When the reaction N-H* + N-Ti(OiPr)3* → (N)2Ti(OiPr)2* + iPrOH (later ligand exchange; following N-H* + Ti(OiPr)4 → N-Ti(OiPr)3* + iPrOH; the grafted Ti is bonded to one NH of the surface) on β-Si3N4(0001) with 6.0 NH2 and 6.0 NH per nm² (1.50 nm² cell) is calculated with r²SCAN+rVV10 (remark: may be largely strain), the post-reaction bond distance R(Ti-N) of the newly formed bond is 2.01 angstrom.